HSE06 predicts that a substitutional oxygen impurity at the selenium site in tetragonal MgZnSe2 in P-4m2 (atomically ordered alloy) has an only stable charge state q of 0.00 e.
HSE06 predicts that a substitutional calcium impurity at the zinc site in cubic MgZn3Se4 in P-43m (atomically ordered alloy) has an only stable charge state q of 0.00 e.
r2SCAN with HSE06 band edges gives a substitutional gallium impurity at the aluminum site in cubic InAl3As4 in P-43m (atomically ordered alloy) an only stable charge state q of 0.00 e.
HSE06 predicts that a substitutional antimony impurity at the phosphorus site in cubic Ga3AlP4 in P-43m (atomically ordered alloy) has an only stable charge state q of 0.00 e.
HSE06 gives a substitutional erbium impurity at the indium site in hexagonal InN (remark: this method missed its lab check) an only stable charge state q of 0.00 e.